Simulation summary

We ran PBEsol on a neutral Hf_{Zr} center (site 2 of 2) in Zr3HfO8 [No. 38] (24-atom host supercell) and found that its calculated widest band gap in the vicinity of the Fermi level is 4.189 eV and its calculated ε(lowest unoccupied) − ε(highest occupied) is 4.189 eV.